Computed values

Within HSE, P_Se (site 3 of 5) in Cd6Se5Te (space group #6) (site fraction 1/10) is found to have a calculated energy of the lowest unoccupied state relative to the highest occupied state of 0.000 eV.